Relaxed structures from a DFT study of interstitial Si at the perfect 60° dislocation in Si (Fd-3m)

They can include metastable forms and reference structures, such as a clean host or a free molecule. Learned potentials proposed many of the starting structures, and made any amorphous part.

The defect in the dipole's cell (Si577), relaxed in r2SCAN:
577
Lattice="18.2425 -18.9558 -1.0481 21.6862 18.9558 0.6063 0 0 15.3992" pbc="T T T"
Si 23.856 -0.413 -0.165
Si 17.627 -2.763 -0.055
Si 26 0.449 -0.124
Si 19.822 -16.202 0.006
Si 22.106 -15.406 0.021
Si 15.477 -3.598 0.01
Si 22.105 -3.564 -0.023
Si 24.316 -2.755 -0.004
Si 15.475 -15.427 0.054
Si 15.635 -13.077 0.128
Si 22.271 -13.039 0.072
Si 24.544 -12.279 0.116
Si 17.842 -12.25 0.085
Si 17.889 -9.891 0.106
Si 24.588 -9.888 0.116
Si 20.1 -9.087 0.085
Si 13.499 -6.833 0.143
Si 20.048 -6.724 0.056
Si 26.834 -6.676 0.14
Si 15.641 -5.951 0.088
Si 22.259 -5.93 0.059
Si 11.297 -3.181 0.142
Si 13.539 -9.151 0.17
Si 26.841 -9.092 0.177
Si 29.08 -5.799 0.232
Si 29.078 -3.34 0.156
Si 11.34 -9.884 0.335
Si 10.892 -0.933 0.332
Si 31.493 -2.631 0.354
Si 9.126 -6.147 0.475
Si 38.798 -0.426 0.51
Si 32.197 -0.311 0.473
Si 34.486 0.419 0.5
Si 6.911 -6.789 0.594
Si 9.142 -3.86 0.583
Si 34.936 2.748 0.713
Si 4.989 -2.748 0.75
Si 30.801 3.84 0.909
Si 33.027 6.766 0.872
Si 5.434 -0.413 0.966
Si 7.709 0.308 1.037
Si 1.147 0.411 0.97
Si 30.812 6.127 0.994
Si 8.4 2.617 1.135
Si 28.597 9.86 1.126
Si 28.679 3.059 1.26
Si 10.842 3.287 1.346
Si 10.841 5.741 1.302
Si 26.465 6.757 1.269
Si 13.085 9.057 1.325
Si 26.411 9.09 1.269
Si 24.301 13.064 1.339
Si 29.099 0.807 1.432
Si 17.675 5.912 1.435
Si 24.302 5.927 1.379
Si 13.093 6.632 1.366
Si 19.886 6.709 1.428
Si 19.834 9.073 1.399
Si 15.339 9.864 1.379
Si 22.046 9.877 1.368
Si 22.094 12.236 1.39
Si 15.383 12.26 1.379
Si 17.658 13.022 1.414
Si 24.456 15.416 1.412
Si 15.622 2.724 1.5
Si 22.309 2.74 1.536
Si 17.829 3.546 1.518
Si 24.458 3.575 1.467
Si 17.826 15.391 1.463
Si 20.114 16.188 1.472
Si 13.975 -0.459 1.679
Si 20.54 -0.417 1.733
Si 16.114 0.387 1.67
Si 22.719 0.398 1.74
Si 18.753 -15.401 1.94
Si 18.755 -3.57 1.887
Si 14.376 -2.809 1.929
Si 20.939 -2.765 1.879
Si 27.153 -0.319 1.874
Si 16.513 -16.237 1.959
Si 18.927 -13.041 2
Si 21.166 -12.242 1.998
Si 21.217 -9.874 2.01
Si 16.797 -9.097 2.037
Si 23.454 -9.088 2.03
Si 16.738 -6.744 2.014
Si 23.415 -6.709 1.997
Si 18.922 -5.93 1.973
Si 25.649 -5.9 2.038
Si 12.364 -3.908 2.046
Si 25.536 -3.518 1.958
Si 27.774 -2.634 2.027
Si 14.582 -12.258 2.064
Si 14.613 -9.922 2.092
Si 27.973 -9.929 2.122
Si 12.434 -6.19 2.12
Si 30.228 -6.647 2.162
Si 10.236 -9.165 2.297
Si 32.51 -5.881 2.252
Si 32.63 -3.489 2.282
Si 34.979 -2.759 2.346
Si 10.229 -6.865 2.361
Si 35.484 -0.427 2.428
Si 37.76 0.382 2.444
Si 31.249 0.701 2.386
Si 5.863 -5.967 2.541
Si 8.124 -2.954 2.543
Si 5.937 -3.64 2.642
Si 33.974 3.622 2.672
Si 10.845 -0.899 2.776
Si 31.774 2.952 2.777
Si 34.063 5.951 2.77
Si 2.19 -0.399 2.894
Si 4.478 0.404 2.934
Si 8.567 -0.672 2.957
Si 4.953 2.741 2.994
Si 29.714 6.826 2.963
Si 29.696 9.129 3.024
Si 7.299 3.462 3.062
Si 7.419 5.852 3.098
Si 27.557 6.014 3.196
Si 9.708 6.593 3.205
Si 11.965 9.886 3.241
Si 25.318 9.91 3.19
Si 25.348 12.243 3.239
Si 12.149 2.623 3.326
Si 27.656 3.681 3.283
Si 14.284 5.875 3.312
Si 16.518 6.692 3.347
Si 23.194 6.724 3.303
Si 16.478 9.073 3.312
Si 23.138 9.078 3.282
Si 18.717 9.861 3.323
Si 18.768 12.23 3.334
Si 21.009 13.03 3.325
Si 25.555 2.788 3.412
Si 14.395 3.493 3.389
Si 21.175 3.555 3.442
Si 21.009 5.914 3.355
Si 21.187 15.39 3.385
Si 23.43 16.221 3.364
Si 12.688 0.304 3.506
Si 18.992 2.747 3.463
Si 17.224 -0.424 3.636
Si 19.388 0.4 3.631
Si 23.887 -0.405 3.71
Si 22.104 -3.561 3.827
Si 17.635 -2.767 3.802
Si 26.036 0.477 3.755
Si 19.819 -16.199 3.855
Si 15.476 -15.43 3.901
Si 22.103 -15.397 3.869
Si 22.271 -13.031 3.921
Si 17.843 -12.252 3.935
Si 20.1 -9.087 3.933
Si 20.047 -6.723 3.903
Si 15.641 -5.956 3.943
Si 22.259 -5.928 3.908
Si 15.489 -3.601 3.855
Si 11.22 -3 3.855
Si 24.318 -2.749 3.852
Si 15.635 -13.076 3.97
Si 24.545 -12.269 3.963
Si 17.889 -9.891 3.955
Si 24.592 -9.877 3.964
Si 26.849 -9.08 4.027
Si 13.513 -6.87 4.048
Si 26.839 -6.655 3.986
Si 29.08 -3.32 4.004
Si 13.545 -9.18 4.05
Si 29.092 -5.771 4.052
Si 11.339 -9.901 4.191
Si 31.515 -2.65 4.207
Si 9.136 -6.097 4.312
Si 32.133 -0.33 4.279
Si 6.921 -6.756 4.436
Si 9.135 -3.799 4.408
Si 38.799 -0.43 4.359
Si 34.446 0.406 4.351
Si 5.013 -2.749 4.614
Si 34.938 2.737 4.563
Si 33.019 6.748 4.73
Si 1.13 0.416 4.811
Si 30.805 3.796 4.768
Si 5.535 -0.424 4.856
Si 30.804 6.092 4.851
Si 7.879 0.287 4.975
Si 8.433 2.623 4.996
Si 28.599 9.892 4.97
Si 26.429 6.844 5.086
Si 26.396 9.157 5.099
Si 10.857 3.295 5.205
Si 10.848 5.745 5.158
Si 24.295 5.945 5.226
Si 13.099 6.63 5.222
Si 13.09 9.052 5.182
Si 19.834 9.073 5.247
Si 15.342 9.861 5.231
Si 22.046 9.88 5.213
Si 22.095 12.24 5.238
Si 15.388 12.256 5.231
Si 24.307 13.06 5.188
Si 15.61 2.725 5.347
Si 28.717 2.967 5.256
Si 24.445 3.591 5.32
Si 17.671 5.91 5.284
Si 19.885 6.707 5.276
Si 17.662 13.018 5.264
Si 17.831 15.385 5.312
Si 24.472 15.415 5.269
Si 20.114 16.185 5.32
Si 22.299 2.752 5.381
Si 17.824 3.542 5.367
Si 13.844 -0.502 5.501
Si 16.011 0.377 5.503
Si 20.539 -0.415 5.575
Si 22.697 0.409 5.575
Si 18.76 -3.572 5.741
Si 20.942 -2.762 5.731
Si 27.235 -0.326 5.717
Si 16.516 -16.233 5.81
Si 18.756 -15.403 5.793
Si 23.415 -6.707 5.847
Si 18.93 -5.93 5.824
Si 12.292 -3.736 5.809
Si 25.537 -3.511 5.812
Si 14.379 -2.81 5.766
Si 18.928 -13.042 5.852
Si 14.598 -12.273 5.919
Si 21.167 -12.241 5.85
Si 21.217 -9.873 5.861
Si 16.802 -9.094 5.888
Si 23.456 -9.087 5.881
Si 16.746 -6.74 5.865
Si 12.387 -6.06 5.936
Si 25.65 -5.893 5.89
Si 27.784 -2.643 5.882
Si 14.631 -9.947 5.952
Si 27.975 -9.918 5.972
Si 30.227 -6.614 6.007
Si 10.24 -9.141 6.137
Si 32.518 -5.875 6.104
Si 32.642 -3.487 6.14
Si 10.221 -6.839 6.2
Si 34.989 -2.759 6.196
Si 31.378 0.659 6.246
Si 35.491 -0.426 6.266
Si 37.769 0.384 6.292
Si 5.88 -5.954 6.396
Si 8.186 -2.949 6.417
Si 29.093 0.888 6.384
Si 5.981 -3.625 6.506
Si 34.007 3.628 6.528
Si 31.82 2.944 6.627
Si 34.077 5.954 6.622
Si 2.167 -0.399 6.723
Si 4.436 0.415 6.743
Si 4.95 2.746 6.835
Si 29.708 6.857 6.798
Si 8.77 -0.726 6.915
Si 7.298 3.478 6.902
Si 7.418 5.864 6.943
Si 29.701 9.156 6.864
Si 27.502 6.176 7.015
Si 25.319 9.923 7.05
Si 27.571 3.892 7.055
Si 9.708 6.603 7.054
Si 23.19 6.743 7.149
Si 23.137 9.094 7.131
Si 11.963 9.905 7.084
Si 25.358 12.255 7.095
Si 12.153 2.592 7.186
Si 25.559 2.8 7.244
Si 14.394 3.482 7.244
Si 14.284 5.866 7.167
Si 21.009 5.919 7.206
Si 16.517 6.689 7.199
Si 16.479 9.07 7.165
Si 18.717 9.858 7.174
Si 18.767 12.227 7.187
Si 21.008 13.026 7.175
Si 21.18 15.386 7.234
Si 23.419 16.217 7.207
Si 18.991 2.749 7.313
Si 21.174 3.558 7.293
Si 12.755 0.279 7.431
Si 17.215 -0.419 7.455
Si 23.827 -0.399 7.536
Si 19.388 0.402 7.466
Si 25.965 0.454 7.547
Si 17.627 -2.76 7.645
Si 19.826 -16.203 7.708
Si 22.11 -15.403 7.723
Si 15.478 -3.595 7.71
Si 22.107 -3.557 7.678
Si 24.316 -2.736 7.702
Si 15.49 -15.43 7.76
Si 15.641 -13.079 7.829
Si 22.275 -13.034 7.773
Si 24.549 -12.271 7.817
Si 17.846 -12.248 7.786
Si 17.892 -9.889 7.806
Si 24.595 -9.875 7.816
Si 20.103 -9.084 7.785
Si 13.501 -6.828 7.842
Si 20.05 -6.721 7.756
Si 26.843 -6.645 7.838
Si 15.642 -5.948 7.788
Si 22.262 -5.923 7.759
Si 11.299 -3.176 7.842
Si 13.543 -9.145 7.869
Si 26.851 -9.073 7.878
Si 29.095 -5.752 7.909
Si 29.093 -3.294 7.867
Si 11.344 -9.873 8.033
Si 10.893 -0.928 8.032
Si 31.539 -2.626 8.061
Si 9.128 -6.138 8.175
Si 38.806 -0.428 8.216
Si 32.236 -0.318 8.161
Si 34.511 0.399 8.218
Si 6.912 -6.775 8.293
Si 9.144 -3.853 8.283
Si 34.959 2.734 8.417
Si 4.988 -2.749 8.45
Si 30.804 3.857 8.577
Si 33.03 6.778 8.568
Si 5.433 -0.413 8.665
Si 7.708 0.308 8.736
Si 1.153 0.409 8.673
Si 30.814 6.141 8.682
Si 29.056 0.934 8.833
Si 8.4 2.617 8.835
Si 28.594 9.878 8.823
Si 28.64 3.186 8.955
Si 10.842 3.288 9.046
Si 10.842 5.742 9.003
Si 26.417 6.859 8.97
Si 13.086 9.061 9.027
Si 26.388 9.166 8.97
Si 24.302 13.061 9.04
Si 24.44 3.611 9.145
Si 17.676 5.914 9.136
Si 24.284 5.958 9.071
Si 13.094 6.634 9.067
Si 19.888 6.711 9.128
Si 19.835 9.075 9.099
Si 15.342 9.864 9.083
Si 22.047 9.879 9.068
Si 22.093 12.238 9.09
Si 15.387 12.26 9.087
Si 17.663 13.02 9.117
Si 24.456 15.413 9.113
Si 15.623 2.724 9.201
Si 22.301 2.754 9.233
Si 17.83 3.549 9.218
Si 17.832 15.388 9.169
Si 20.118 16.187 9.175
Si 13.976 -0.456 9.381
Si 20.536 -0.41 9.437
Si 16.114 0.388 9.373
Si 22.711 0.413 9.443
Si 27.207 -0.266 9.5
Si 18.759 -15.399 9.644
Si 18.757 -3.566 9.586
Si 14.378 -2.806 9.63
Si 20.941 -2.757 9.579
Si 16.522 -16.236 9.667
Si 18.931 -13.038 9.701
Si 21.17 -12.237 9.698
Si 21.222 -9.868 9.71
Si 16.798 -9.095 9.736
Si 23.46 -9.078 9.73
Si 16.74 -6.741 9.713
Si 23.424 -6.696 9.696
Si 18.924 -5.926 9.672
Si 25.658 -5.876 9.74
Si 12.365 -3.903 9.746
Si 25.55 -3.487 9.66
Si 27.789 -2.587 9.734
Si 14.581 -12.257 9.761
Si 14.614 -9.921 9.791
Si 27.974 -9.921 9.821
Si 12.438 -6.184 9.82
Si 30.224 -6.612 9.861
Si 10.24 -9.151 9.995
Si 32.513 -5.868 9.96
Si 32.632 -3.476 10.001
Si 31.166 0.717 9.981
Si 10.232 -6.854 10.06
Si 34.984 -2.755 10.052
Si 35.504 -0.427 10.141
Si 5.863 -5.965 10.245
Si 8.123 -2.952 10.245
Si 37.773 0.382 10.155
Si 5.937 -3.638 10.344
Si 31.769 2.946 10.438
Si 33.971 3.62 10.355
Si 10.845 -0.897 10.477
Si 34.063 5.949 10.461
Si 2.193 -0.402 10.598
Si 4.48 0.403 10.636
Si 29.717 6.854 10.648
Si 8.566 -0.671 10.658
Si 4.955 2.741 10.695
Si 29.701 9.151 10.719
Si 7.3 3.463 10.762
Si 7.421 5.855 10.798
Si 27.605 3.841 10.921
Si 27.527 6.136 10.872
Si 9.709 6.598 10.904
Si 11.961 9.906 10.934
Si 25.312 9.925 10.916
Si 12.149 2.623 11.026
Si 14.286 5.876 11.012
Si 16.519 6.693 11.049
Si 23.19 6.732 11.009
Si 16.48 9.073 11.016
Si 23.135 9.084 10.987
Si 18.719 9.86 11.026
Si 18.77 12.229 11.039
Si 25.345 12.253 10.953
Si 21.011 13.028 11.029
Si 25.545 2.851 11.082
Si 14.396 3.493 11.089
Si 21.174 3.56 11.144
Si 21.007 5.918 11.059
Si 21.188 15.388 11.089
Si 23.433 16.216 11.068
Si 12.688 0.304 11.207
Si 18.992 2.749 11.165
Si 17.226 -0.423 11.34
Si 19.39 0.403 11.337
Si 23.917 -0.375 11.397
Si 26.064 0.558 11.386
Si 22.115 -3.545 11.524
Si 17.636 -2.766 11.502
Si 19.823 -16.199 11.558
Si 15.472 -15.423 11.599
Si 22.105 -15.396 11.571
Si 22.272 -13.03 11.621
Si 17.844 -12.247 11.634
Si 20.104 -9.081 11.633
Si 20.054 -6.715 11.602
Si 15.642 -5.955 11.643
Si 22.268 -5.916 11.607
Si 15.49 -3.6 11.555
Si 11.22 -2.998 11.556
Si 24.33 -2.726 11.553
Si 15.634 -13.071 11.667
Si 24.546 -12.268 11.663
Si 17.892 -9.887 11.654
Si 24.593 -9.875 11.664
Si 13.545 -9.179 11.748
Si 26.848 -9.077 11.726
Si 13.513 -6.869 11.747
Si 26.839 -6.652 11.687
Si 29.077 -3.3 11.708
Si 29.085 -5.754 11.761
Si 11.339 -9.9 11.886
Si 31.488 -2.618 11.91
Si 32.077 -0.281 11.921
Si 9.136 -6.097 12.014
Si 34.424 0.427 12.034
Si 6.922 -6.758 12.138
Si 9.135 -3.799 12.109
Si 38.805 -0.431 12.067
Si 5.014 -2.75 12.317
Si 34.932 2.747 12.253
Si 30.791 3.811 12.417
Si 33.019 6.749 12.418
Si 1.134 0.416 12.515
Si 29.17 0.685 12.465
Si 30.802 6.104 12.534
Si 5.537 -0.425 12.557
Si 7.88 0.287 12.675
Si 8.434 2.623 12.695
Si 28.601 9.89 12.674
Si 28.684 2.968 12.76
Si 26.435 6.839 12.819
Si 26.4 9.154 12.821
Si 10.857 3.296 12.904
Si 10.848 5.746 12.856
Si 24.297 5.947 12.931
Si 13.098 6.635 12.917
Si 13.086 9.06 12.876
Si 15.34 9.865 12.933
Si 22.047 9.877 12.921
Si 22.096 12.237 12.944
Si 15.384 12.26 12.938
Si 24.308 13.059 12.903
Si 15.611 2.723 13.047
Si 24.446 3.594 13.019
Si 17.672 5.908 12.987
Si 19.885 6.706 12.982
Si 19.835 9.072 12.951
Si 17.66 13.019 12.968
Si 17.828 15.385 13.018
Si 24.473 15.414 12.977
Si 20.113 16.184 13.023
Si 22.302 2.754 13.083
Si 17.826 3.54 13.069
Si 13.843 -0.505 13.201
Si 16.009 0.375 13.204
Si 20.559 -0.413 13.274
Si 22.724 0.414 13.276
Si 18.763 -3.571 13.44
Si 20.946 -2.761 13.429
Si 27.24 -0.343 13.415
Si 16.509 -16.231 13.507
Si 18.751 -15.402 13.492
Si 18.925 -13.042 13.55
Si 21.164 -12.243 13.549
Si 23.414 -6.712 13.547
Si 18.931 -5.929 13.523
Si 12.29 -3.741 13.509
Si 25.538 -3.526 13.507
Si 14.377 -2.813 13.466
Si 14.591 -12.274 13.616
Si 21.215 -9.875 13.559
Si 16.801 -9.095 13.586
Si 23.453 -9.091 13.58
Si 16.747 -6.74 13.563
Si 12.384 -6.067 13.636
Si 25.647 -5.907 13.594
Si 27.791 -2.663 13.601
Si 14.628 -9.948 13.65
Si 27.973 -9.921 13.67
Si 30.216 -6.617 13.714
Si 10.236 -9.154 13.837
Si 32.503 -5.861 13.804
Si 32.625 -3.464 13.836
Si 10.218 -6.849 13.899
Si 34.977 -2.747 13.895
Si 31.299 0.727 13.912
Si 35.469 -0.414 13.951
Si 37.755 0.386 13.989
Si 5.881 -5.959 14.1
Si 8.185 -2.951 14.118
Si 5.982 -3.629 14.208
Si 33.977 3.625 14.213
Si 31.765 2.988 14.322
Si 34.067 5.952 14.317
Si 2.169 -0.397 14.425
Si 4.438 0.415 14.444
Si 4.952 2.746 14.535
Si 29.714 6.831 14.497
Si 8.77 -0.728 14.616
Si 7.299 3.477 14.602
Si 7.418 5.863 14.642
Si 29.696 9.135 14.565
Si 27.626 3.726 14.721
Si 27.543 6.045 14.697
Si 29.342 -0.308 14.764
Si 9.708 6.602 14.752
Si 23.142 9.083 14.838
Si 11.961 9.906 14.781
Si 25.328 9.905 14.772
Si 25.363 12.243 14.807
Si 12.152 2.591 14.885
Si 25.554 2.776 14.944
Si 14.392 3.482 14.942
Si 14.282 5.868 14.864
Si 21.013 5.915 14.91
Si 16.515 6.688 14.898
Si 23.198 6.73 14.861
Si 16.477 9.068 14.864
Si 18.715 9.858 14.875
Si 18.766 12.226 14.887
Si 21.006 13.025 14.877
Si 21.18 15.385 14.935
Si 23.417 16.222 14.909
Si 18.995 2.746 15.014
Si 21.179 3.555 14.998
Si 12.753 0.277 15.129
Si 17.219 -0.421 15.152
Si 19.395 0.399 15.163
